Computed values

| Crystal | Symmetry | System | expt. | Theory | Result |
|---|---|---|---|---|---|
| C₅HfMo₃Sc | #31 | - | - | r²SCAN | density 8.66 g/cm^3; formation energy ΔEcp relative to the most competing phases 6 meV/atom; cohesive energy 7.00 eV/atom; density of states at the Fermi level 0.41 per eV per atom |
| Ba6Zn2MnHfMo2O18 | Immm | - | - | r²SCAN | density 6.92 g/cm^3; formation energy ΔEcp relative to the most competing phases 30 meV/atom; cohesive energy 5.65 eV/atom |
| GeSe₂Sn | #6 | - | - | vdW-DF3-opt2 | density 5.81 g/cm^3; formation energy ΔEcp relative to the most competing phases 20 meV/atom |
| Bi₆C₁₄CsK | #168 | - | - | r²SCAN+rVV10 | density 5.57 g/cm^3; cohesive energy 5.72 eV/atom; density of states at the Fermi level 0.368 per eV per atom |
| Co₅KO₈ | #11 | no spin | - | r²SCAN+U | density 5.20 g/cm^3 |
| In₈CAs₇HS₃₁ | #1 | - | - | r²SCAN+rVV10 | density 3.38 g/cm^3; formation energy ΔEcp relative to the most competing phases 125 meV/atom; cohesive energy 3.35 eV/atom |
| B₁₂Be₆HPd₆Ru₂₄W₁₂ | #6 | no spin | - | r²SCAN | density 12.61 g/cm^3; cohesive energy 6.29 eV/atom; density of states at the Fermi level 0.602 per eV per atom |
| Zn3WO6 | C2/c | - | - | r²SCAN+rVV10 | density 7.04 g/cm^3; formation energy ΔEcp relative to the most competing phases 85 meV/atom; cohesive energy 4.95 eV/atom |
| Ce3O | P4/nmm | - | - | r²SCAN | density 8.33 g/cm^3; formation energy ΔEcp relative to the most competing phases 73 meV/atom; cohesive energy 5.16 eV/atom; density of states at the Fermi level 1.66 per eV per atom |
| Mg₃₀SnTe₃₂ | #215 | - | - | r²SCAN+rVV10 | density 3.86 g/cm^3; formation energy ΔEcp relative to the most competing phases 35 meV/atom; cohesive energy 3.15 eV/atom |
| BiLiO₄Ti | #14 | - | - | r²SCAN+rVV10 | density 6.36 g/cm^3; formation energy ΔEcp relative to the most competing phases 48 meV/atom; cohesive energy 5.34 eV/atom |
| N₂RaTi | #122 | - | - | r²SCAN+rVV10 | density 7.06 g/cm^3; formation energy ΔEcp relative to the most competing phases 54 meV/atom; cohesive energy 5.46 eV/atom |
| Ba₂PdSe₃ | #71 | - | - | HSE | density 5.62 g/cm^3; formation energy ΔEcp relative to the most competing phases 74 meV/atom |
| CdGa₃In₅Mg₃S₁₆ | #1 | - | - | r²SCAN | density 4.14 g/cm^3; cohesive energy 3.60 eV/atom |
| Ge₃SbTe₅ | #156 | - | - | r²SCAN+rVV10 | density 6.31 g/cm^3; formation energy ΔEcp relative to the most competing phases 30 meV/atom; cohesive energy 3.12 eV/atom; density of states at the Fermi level 0.43 per eV per atom |
| IrPtSn₄ | #123 | - | - | r²SCAN | density 10.86 g/cm^3; formation energy ΔEcp relative to the most competing phases -22 meV/atom; density of states at the Fermi level 0.22 per eV per atom |
| Ca₃Ga₂P₄ | #15 | - | density 3.174 g/cm³ (monoclinic, single crystal, 200 K, X-ray density) | r²SCAN | density 3.18 g/cm^3; formation energy ΔEcp relative to the most competing phases -2 meV/atom; cohesive energy 3.89 eV/atom |
| MgO₄Sc₂ | #227 | - | - | GGA-PBEsol | density 3.57 g/cm^3; formation energy ΔEcp relative to the most competing phases 43 meV/atom |
| Br₉CaCs₃Sn₂ | #62 | - | - | r²SCAN+rVV10 | density 4.33 g/cm^3; formation energy ΔEcp relative to the most competing phases 1 meV/atom; cohesive energy 3.31 eV/atom |
| Cd₁₄Se₁₆Ti | #28 | - | - | r²SCAN+rVV10 | density 5.46 g/cm^3; formation energy ΔEcp relative to the most competing phases 39 meV/atom; cohesive energy 2.90 eV/atom |
| LuO₃Rh | #62 | - | - | r²SCAN | density 9.79 g/cm^3; formation energy ΔEcp relative to the most competing phases -32 meV/atom; cohesive energy 6.07 eV/atom |
| Al₃GeS₂ | #156 | - | - | r²SCAN | density 2.68 g/cm^3; formation energy ΔEcp relative to the most competing phases 139 meV/atom; cohesive energy 4.02 eV/atom; density of states at the Fermi level 0.16 per eV per atom |
| La₃Lu₃MoSb₂ | #189 | - | - | GGA-PBEsol | density 8.40 g/cm^3; formation energy ΔEcp relative to the most competing phases 30 meV/atom; density of states at the Fermi level 0.83 per eV per atom |
| LaAc2V2N6 | P4/nmm | - | - | r²SCAN | density 8.04 g/cm^3; formation energy ΔEcp relative to the most competing phases 2 meV/atom; cohesive energy 5.91 eV/atom; density of states at the Fermi level 0.22 per eV per atom |
| Al₂BaO₆Zr | #2 | - | - | r²SCAN | density 4.45 g/cm^3; formation energy ΔEcp relative to the most competing phases 32 meV/atom; cohesive energy 6.62 eV/atom |
| Ir₃S₂Te₆ | #148 | - | - | r²SCAN | density 9.38 g/cm^3; formation energy ΔEcp relative to the most competing phases 185 meV/atom; cohesive energy 3.89 eV/atom; density of states at the Fermi level 0.27 per eV per atom |
| otavite (CdCO3) | R-3c | - | density 5.0265 g/cm³ (calcite type (otavite), 299 K, X-ray diffraction) | r²SCAN | density 4.98 g/cm^3; formation energy ΔEcp relative to the most competing phases -186 meV/atom; cohesive energy 4.95 eV/atom |
| Al₄Ga₃Sb₇ | #44 | - | - | r²SCAN | density 4.75 g/cm^3; formation energy ΔEcp relative to the most competing phases 1 meV/atom; cohesive energy 3.16 eV/atom |
| CoNi₇ | #225 | - | - | r²SCAN | density 9.23 g/cm^3; formation energy ΔEcp relative to the most competing phases 11 meV/atom; cohesive energy 4.66 eV/atom; density of states at the Fermi level 1.00 per eV per atom |
| O₃VY | #62 | - | - | r²SCAN | density 5.56 g/cm^3; formation energy ΔEcp relative to the most competing phases -41 meV/atom; cohesive energy 6.77 eV/atom |
| FeIr2Be | Fm-3m | - | - | r²SCAN | density 15.19 g/cm^3; formation energy ΔEcp relative to the most competing phases 22 meV/atom; cohesive energy 6.05 eV/atom; density of states at the Fermi level 0.35 per eV per atom |
| Pt2Si3 | Pnma | - | - | r²SCAN | density 9.83 g/cm^3; formation energy ΔEcp relative to the most competing phases 14 meV/atom; cohesive energy 5.61 eV/atom; density of states at the Fermi level 0.19 per eV per atom |